Calculated properties

r²SCAN+rVV10 predicts that the reaction N-H* + VO(OiPr)3 → N-VO(OiPr)2* + iPrOH (first ligand exchange) on β-Si3N4(0001) with 6.0 NH2 and 6.0 NH per nm² (1.50 nm² cell) has a length of the new V-N bond in the product of 1.83 Å.